DFT results

[HSE06 on r2SCAN geometries] amorphous InGaZnO4 (cooled at 3 K/ps), O atom (neighbours Ga at 1.88 Å (which has 4 O), Ga at 1.94 Å (4 O), Zn at 2.18 Å (4 O), In at 2.31 Å (5 O); 2.68 Å from the defect) at an O vacancy (charge +2; the missing O was bonded to 1 In, 2 Ga and 1 Zn; nearest metals In at 2.2 Å, Zn at 2.4 Å, Ga at 2.5 Å, Ga at 2.8 Å and In at 3.1 Å) (remark: such values missed their lab check; a learned potential made the glass): quadrupole coupling C_Q of ¹⁷O = -3.74 MHz, field-gradient asymmetry η = 0.69